Calculated properties

r2SCAN meta-GGA run on monoclinic Al2Y2Ge3 [C2/m] (remark: metallic, and in good metals electrons carry most of the heat) finished: bulk-to-shear modulus ratio = 2.13, longitudinal sound velocity = 4.97 km/s, shear wave velocity = 2.67 km/s, average acoustic velocity = 2.98 km/s, characteristic Debye temperature Θ = 320 K, minimum phonon thermal conductivity = 0.75 W m⁻¹ K⁻¹
r2SCAN+rVV10 run on triclinic AgBSe2 [P-1] finished: Ag 4d electron count per atom (filled states) = 9.8, centroid of the occupied Ag 4d PDOS (E_VBM = 0) = -3.37 eV, B 2p electron count per atom (filled states) = 2.3, Se 4p electron count per atom (filled states) = 4.3, centroid of the occupied Se 4p PDOS (E_VBM = 0) = -2.52 eV
r2SCAN meta-GGA run on tetragonal ZnPd6Y [P4/mmm] finished: volume-normalized absorption cross section of a small nanosphere in water (400–700 nm) = 13 μm²/μm³, volume-normalized absorption cross section of a small nanosphere in water (700–1350 nm) = 6.4 μm²/μm³
r2SCAN meta-GGA run on tetragonal V5B2As [I4/mcm] finished: ħω_p (intraband, unscreened) = 2.78 eV, minimum unscreened plasma energy over polarizations = 2.70 eV, lowest bulk plasmon energy = 22.52 eV, opaque-surface solar absorptance α_sol = 43 %, daylight transmittance of a 10 nm film = 22 %, energy width ΔE of the hyperbolic window = 0.00 eV
r2SCAN meta-GGA run on orthorhombic UCe2S6 [Immm] finished: magnetic moment = 0.00 μB per atom
r2SCAN meta-GGA run on orthorhombic MoW5 [Cmmm] finished: electronic DOS at the Fermi energy = 0.39 per eV per atom
r2SCAN+rVV10 run on tetragonal InLa5Se4 [I4/m] finished: shortest La–Se bond length = 3.05 Å, shortest La–In bond length = 3.09 Å
r2SCAN meta-GGA run on 6H-Ru2HoBa3O9 finished: effective mass of electrons = 9.50 m₀
r2SCAN meta-GGA run on CrFe6Ge [Pm-3] finished: L* = 83, redness (a*) = 0.00, CIELAB b* = 4, CIELAB chroma C* = 4
r2SCAN meta-GGA run on monoclinic Ta2ThO7 [C2/m] finished: energy separation between the two highest valence bands = 0.26 eV
r2SCAN+rVV10 run on salesite (basic copper iodate) finished: average Bader volume per Cu atom = 10.2 Å3, average Bader volume per H atom = 1.7 Å3, average Bader volume per I atom = 15.6 Å3, average Bader volume per O atom = 13.8 Å3
r2SCAN meta-GGA run on rhombohedral SnZn16Sc2 [R3m], 119Sn Mössbauer spectroscopy finished: δIS (Sn, rel. to CaSnO3 or SnO2) = 2.01 mm/s, Sn quadrupole splitting = 1.51 mm/s, main component Vzz of the EFG tensor at Sn = -18.2 ×10²¹ V/m², asymmetry parameter of the electric field gradient at Sn = 0.00
r2SCAN meta-GGA run on monoclinic Au3Pt2Pd2 [C2/m] finished: R at λ = 450 nm = 60 %, R at λ = 550 nm = 65 %, R at λ = 633 nm = 69 %, R at λ = 650 nm = 70 %
r2SCAN meta-GGA run on tetragonal TaGeSi [P4/nmm] finished: main component Vzz of the EFG tensor at Ta = -14.8 ×10²¹ V/m², asymmetry parameter of the electric field gradient at Ta = 0.00, absolute value of the nuclear quadrupole coupling constant of tantalum = 1138 MHz, highest zero-field quadrupole resonance frequency of the Ta nuclei = 244 MHz, main component Vzz of the EFG tensor at Ge = -3.50 ×10²¹ V/m², asymmetry parameter of the electric field gradient at Ge = 0.00
r2SCAN meta-GGA run on orthorhombic Al3Pd2Ba [Cmcm] finished: energy width ΔE of the hyperbolic window = 0.00 eV, absorptive part ε2 of the interband dielectric function averaged from 800 to 2500 nm = 36
r2SCAN meta-GGA run on tetragonal AuCu2La5 [I4/mcm] finished: main component Vzz of the EFG tensor at Cu = 5.24 ×10²¹ V/m², asymmetry parameter of the electric field gradient at Cu = 0.33, absolute value of the nuclear quadrupole coupling constant of copper = 27.9 MHz, highest zero-field quadrupole resonance frequency of the Cu nuclei = 14.2 MHz
r2SCAN meta-GGA run on tetragonal RuNa2F6 [P42/mnm] finished: theoretical bandgap = 0.77 eV
r2SCAN+rVV10 run on Ba7Bi3N2 [Cmmm] finished: magnetic moment = 0.00 μB per atom
r2SCAN+U+rVV10 shifted to the HSE06 gap run on monoclinic Mn2CsBr6 [C2/m] finished: index of refraction at 589 nm approximately perpendicular to the bc-plane = 1.66, n at 589 nm along the indicatrix axis 9° from the crystallographic c axis = 1.85, refractive index along the b axis at 589 nm = 2.34
r2SCAN+U+rVV10 shifted to the HSE06 gap run on K2Co(C2O4)2·6H2O [P21/c] finished: optical absorption edge at 1 μm⁻¹ (direct transitions only) = 4.61 eV, theoretical energy difference ΔE (absorption onset minus band gap) = 0.12 eV, optical absorption edge at 10 μm⁻¹ (direct transitions only) = 5.88 eV, α_direct at λ = 589 nm = 0.00 per μm, limiting efficiency of a 0.5-micrometre-thick solar cell based on the direct absorption spectrum = 0.0 %
r2SCAN meta-GGA run on MnPd2Zn [I4/mmm] finished: L* = 83, redness (a*) = 0.00, CIELAB b* = 0.00, CIELAB chroma C* = 0.00
r2SCAN+rVV10 run on tetragonal LiUO2(PO4)·4H2O [P4/n] finished: main component Vzz of the EFG tensor at P = -0.092 ×10²¹ V/m², asymmetry parameter of the electric field gradient at P = 0.00
r2SCAN meta-GGA run on triclinic Al2CaSiO6 [P1] finished: bandgap pressure coefficient αP = 43.8 meV/GPa, theoretical derivative of the band gap with respect to ln V = -6.22 eV, theoretical volume deformation potential of the minimum direct band gap = -6.21 eV, inverse volume compressibility = 142 GPa
r2SCAN+U run on rhombohedral ZnCrB2O6 [R-3] finished: effective mass of electrons = 1.60 m₀